Calculated properties

With HSE12, we obtain for YZn2Ga2 [P4/nmm] an electronic DOS in a window of about ±0.4 eV centered on the Fermi energy of 0.198 states/eV per atom. With SOGGA, we obtain for A15 Ti$_{3}$Au an electronic DOS in a window of about ±0.4 eV centered on the Fermi energy of 1.118 states/eV per atom. With TM, we obtain for Au$_{6}$AgSn [P-6m2] an electronic DOS in a window of about ±0.4 eV centered on the Fermi energy of 0.286 states/eV per atom. With vdW-DF-cx, we obtain for BaCa3Al8 [P3m1] an electronic DOS in a window of about ±0.4 eV centered on the Fermi energy of 0.498 states/eV per atom.